Simulation summary

With HSE06 hybrid DFT, we obtain for La_Zr–La_Zr in monoclinic zirconium oxide (charge -1, spin 1/2, about C1 symmetry, nucleus: O with 3 Zr at 2.06 to 2.15 Å, 2.56 Å from the atom with the most spin) (remark: this charge is never the stable one; the sign means little, as η is near 1) a quadrupole coupling eQVzz/h of ¹⁷O of 1.04 MHz and a field-gradient asymmetry η of 0.96. Calculations on the gas-phase ion-pair formation e⁻ + Hf(OMe)4(OMe2) → Hf(OMe)3(OMe2)⁺ + OCH3⁻ + e⁻ with ωB97M-V//ωB97X-D3(BJ) (remark: not checked against measurements) yield a thermochemical threshold energy at 0 K of 7.71 eV. With r2SCAN molecular dynamics, we obtain for the recoil ejection of GeCl from the surface of slab of Si0.5Ge0.5(100)-(2×1) with one Cl at each end of every surface dimer (7.903 eV of recoil energy imparted along the outward normal to the entire GeCl moiety, attached via 3 Ge–Si bonds with its Ge lying 2.09 Å beneath the topmost atom, 1.22 nm² simulation cell, 0 K, single run) a rise of the GeCl (at 163.48 fs) of 3.51 Å and a rise of the GeCl (at 211.18 fs) of 4.01 Å. Calculations on a Ga atom (with a share of the trapped electrons; neighbours O at 1.85, 1.88 and 1.98 Å; nearest metal In at 2.88 Å; 1.82 Å from the defect) at an O vacancy (charge 0; the missing O was bonded to 1 In and 2 Ga; nearest metals In at 1.7 Å, Ga at 1.8 Å, Ga at 2.6 Å, Ga at 3.1 Å and In at 3.8 Å) in amorphous oxide with a metal composition of In:Ga:Zn = 3:2:1 with HSE06 on r2SCAN geometries (remark: such values missed their lab check; a learned potential made the glass) yield a quadrupole coupling C_Q of ⁷¹Ga of 24.7 MHz and a field-gradient asymmetry η of 0.78. With LAK on r2SCAN geometries, we obtain for an H atom (neighbours Ga at 1.75 Å (which has 4 O), In at 2.02 Å (5 O), In at 2.17 Å (5 O); nearest O at 2.45 and 2.57 Å) at an O vacancy holding one H (charge +1; as H on metal; the missing O was bonded to 2 In and 2 Ga; nearest metals Ga at 2.0 Å, In at 2.0 Å, In at 2.2 Å, Ga at 2.5 Å and Ga at 3.7 Å) in indium gallium oxide (amorphous, 2 In per 1 Ga) (remark: such values missed their lab check, which had only other elements; a learned potential made the glass) a quadrupole coupling C_Q of ²H of -0.042 MHz and a field-gradient asymmetry η of 0.21. With PBE0-D3(BJ) on r2SCAN+rVV10 geometries, we obtain for the reaction Ge-Se + NH3 → Ge-NH2 + H-Se of one molecule with one Ge-Se bond in GeSe glass (for cleavage of one representative 2.4 Å bond between the attacked Ge, bound to 2 Se and 2 Ge, and the leaving Se, bridging 2 Ge at 94°) (remark: a learned potential made the glass; a higher saddle may lie on the way) a calculated gap of the cell at Γ (at the transition state) of 1.73 eV. With PBEsol ΔSCF on r2SCAN geometries, we obtain for Be_Ga–Hf_Ga in β-gallia (charge 0, on the Ga site with 6 O at 1.94 to 2.08 Å and the Ga site with 4 O at 1.84 to 1.87 Å, atom: Be with 4 O at 1.63 to 1.74 Å, part of the defect) (remark: such values missed their lab check, which had only other elements) a core-level Be 1s binding-energy shift (relative to Be on Ga's site at charge -1) of 0.47 eV. Calculations on the reaction Al(C2H5)3* → Al(C2H5)2* + C2H5* on Al/Sc-terminated Al3Sc(111) precovered with 2.5 (MeCp) per nm² (in-plane cell area 2.03 nm²) with harmonic transition-state theory on RPBE//rev-vdW-DF2 (remark: the layer rearranges into a higher form than its reference, and a lower one may exist; may include a further rebuilding of the surface; any barrier to entering the layer is left out; may be too fast, as any rise to the separated fragments isn't counted) yield a log10 of the reaction probability per collision from the gas (300 °C, if the layer doesn't block it) of -30.2.